First-principles data

compound	space group	system	method	remark	result	experiment
orthorhombic CrGe₂SeS₂	Immm, orthorhombic	-	SCAN	-	density of states within about 0.4 eV of the Fermi energy 0.252 states/eV per atom; spin polarisation of the electronic states near the Fermi level 97.89 %; largest atomic spin magnetic moment 3.786 Bohr magnetons	-
rhombohedral Bi₂Te₂Se	R3m, rhombohedral	nanosheet, number of layers: 2	RPBE+D3	-	energy of cleavage 0.34 J/m2	-
zinc-blende GaP	F4̄3m, cubic	(110) facet, thickness t = 21.1 Å	PBE+D3	doubtful: it includes the strain energy of another functional's geometry	surface energy γ 0.97 J/m2	surface energy = 0.94 J/m² ((110) face, fracture energy, fracture experiments)
cubic W	Im3̄m, cubic	Nᵢ⁰, 32-site supercell, all Δμ = 0 relative to the elemental phases	PBE	doubtful	defect formation enthalpy ΔH_f 1.39 eV	-